Task: estimate the r²SCAN result for a Ga atom (bonded to 4 O and 1 H; to 4 O without the defect; 1.80 Å from the defect) at interstitial H (charge -1; as H on metal; nearest metals Zn at 1.7 Å, Ga at 1.8 Å, Zn at 2.2 Å, Ga at 2.9 Å and Ga at 3.1 Å) in reduced-density amorphous InGaZnO4 (ρ = 5.53 g cm⁻³) (remark: such values missed their lab check; a learned potential made the glass; usually not the lowest form at this charge).
Answer: quadrupole coupling C_Q of ⁷¹Ga -10.3 MHz and field-gradient asymmetry η 0.68